Computed values

- (21-30)-plane 180° domain wall of wz-MgSe, an IDB* broken by a kink at every 2.5 cells, which steps forward by shifting these kinks along, with both directions across the polar axis strained by +3%: r2SCAN+rVV10 mean bond length of Mg (inside a domain) 2.597 Å, mean bond length of Mg (at the wall) 2.598 Å, mean bond length of Mg (at the moving wall's transition state) 2.615 Å
- Al(C2H5)3* + TaCl5* → Al(C2H5)3Cl* + TaCl4* step on the (110) surface of Al3Ta with Al termination: optB88-vdW//rev-vdW-DF2 (remark: this method puts whole depositions too far uphill; the program warned about an electronic state) reaction energy (each species adsorbed separately) -0.81 eV
- a parallel bilayer of H-MoTe2 in AbA BcB stacking, at -2% biaxial strain, sites lettered from the bottom, anions in capitals: HSE06 on r2SCAN+rVV10 geometries (remark: not checked against measurements) valence band maximum relative to the vacuum above (at K) -5.127 eV, share of the valence band maximum on layer 1 from the bottom 1 %, share of the valence band maximum on layer 2 from the bottom 99 %, conduction band minimum relative to the vacuum above (at 0.58 of the way from Γ to K) -3.708 eV, share of the conduction band minimum on layer 1 from the bottom 58 %, share of the conduction band minimum on layer 2 from the bottom 42 %
- gas-phase reaction cyclo[CH(CH3)CH2CH2CH2CH2CH2] → cyclo[C(CH3)CH2CH2CH2CH2CH] + H2: r2SCAN+rVV10//PBE0-D3(BJ) (remark: not checked against measurements) reaction enthalpy at 298 K 114.7 kJ/mol
- *(CH3)3CNH → *(CH3)3CN + *H on Mo3Si(110) (Si-terminated): r2SCAN+rVV10//rev-vdW-DF2 (remark: the same calculation in rev-vdW-DF2 missed its lab check) activation barrier from the adsorbed reactant 1.26 eV
- MgO (Fm-3m), K dopant on a Mg site, defect charge -1, concentration 1e20 cm⁻³, carrier-phonon scattering not included: HSE06 (partly with r2SCAN force constants) + T-matrix and Boltzmann transport (remark: the same calculation in r2SCAN missed its lab check on dopants that give free carriers; the defect's scattering is probably a little low) mean phonon-defect scattering rate (2 THz) 0.30 ns⁻¹, mean phonon-defect scattering rate (3 THz) 1.6 ns⁻¹, mean phonon-defect scattering rate (4 THz) 5.5 ns⁻¹, mean phonon-defect scattering rate (6 THz) 79 ns⁻¹, mean phonon-defect scattering rate (8 THz) 120 ns⁻¹, mean phonon-defect scattering rate (12 THz) 180 ns⁻¹
- hydrogen-covered silicon (001)-2×1 surface with its in-plane lattice parameter changed by −1.5%, neutral As atom on Si's site, lateral cell area of 2.29 nm²: rev-vdW-DF2//r2SCAN+rVV10 (remark: r2SCAN+rVV10 missed its lab check) segregation energy from the ninth atomic layer to the top atomic layer (negative if favourable) 0.41 eV, segregation energy from the ninth atomic layer to the second atomic layer (negative if favourable) 0.03 eV, segregation energy from the ninth atomic layer to the third atomic layer (between the dimer rows) (negative if favourable) 0.15 eV, segregation energy from the ninth atomic layer to the third atomic layer (under a dimer row) (negative if favourable) -0.01 eV, segregation energy from the ninth atomic layer to the fourth atomic layer (between the dimer rows) (negative if favourable) 0.08 eV, segregation energy from the ninth atomic layer to the fourth atomic layer (under a dimer row) (negative if favourable) 0.01 eV
- pre-reactive complex in the gas-phase reaction of SiCl(CH3)3 with Si(O)(OSiH3)3 to give SiCl(CH2)(CH3)2 and Si(OH)(OSiH3)3, doublet; second reactant: a molecular model of a non-bridging oxygen, which is an Si-O radical; surface modeled: silica: PW6B95-D3(BJ)//ωB97X-D3(BJ) (remark: not checked against measurements) enthalpy at 298 K relative to the separated reactants -33.4 kJ/mol